| Crystal | Space group | Case | Theory | Remark | Result |
|---|---|---|---|---|---|
| Ni3Ag3Sn2 | No. 25 | - | LDA | - | density of states within about 0.4 eV of the Fermi level 0.617 states/eV per atom |
| SrLaCo2O5 | P4/mmm | - | BEEF-vdW | - | theoretical band gap 0.00 eV |
| Ta2Nb5 | No. 139 | (110) facet, 9.3 Å thick | N12 | doubtful: it includes the strain energy of another functional's geometry | surface energy 2.46 J/m2 |
| CeCoC2 | No. 9 | (010) facet, 5.2 Å thick | r2SCAN+rVV10 | doubtful: it includes the strain energy of another functional's geometry | surface energy 1.71 J/m2 |
| Mn4GaAl | No. 65 | (100) facet, 3.9 Å thick | HSE06 | - | density of states within about 0.2 eV of the Fermi level 0.397 states/eV per atom; spin polarisation near the Fermi level -23.90 %; largest spin moment on one atom 3.892 μB |
| L12 Pt3Sn | No. 221 | nickel substituting for tin (Ni_Sn), 1 in every 8 substituted | HSE06 | - | density of states within about 0.4 eV of the Fermi level 0.391 states/eV per atom; spin polarisation near the Fermi level -35.81 %; largest spin moment on one atom 1.493 μB |
| Mg2HgZn2Se5 | No. 160 | (11-20) facet, 6.2 Å thick | r²SCAN | - | ionization energy 5.89 eV |
| HfNiP | No. 62 | - | r2SCAN+rVV10 | - | volume 13.6 Å³/atom |